When gaseous InH2(NEt2)⁺ (doublet, cation of: (diethylamido)dihydridoindium) is calculated with ωB97X-D3(BJ), the In partial atomic charge (Hirshfeld) is 0.64 e, the Hirshfeld charge of each terminal hydrogen attached directly to the central indium is -0.08 e, the diethylamido (NEt2) Hirshfeld group charge is 0.52 e, the Hirshfeld spin population on the In atom is 0.02, the Hirshfeld spin population on each terminal H atom bonded to the central In is 0.01 and the Hirshfeld spin on the diethylamide ligand is 0.97.
When gaseous In(SiMe3)Cl2 (name: dichloro(trimethylsilyl)indium) is calculated with ωB97X-D3(BJ), the In partial atomic charge (Hirshfeld) is 0.47 e, the Hirshfeld charge on the trimethylsilyl ligand is 0.13 e and the Hirshfeld partial charge on each chlorine atom is -0.30 e.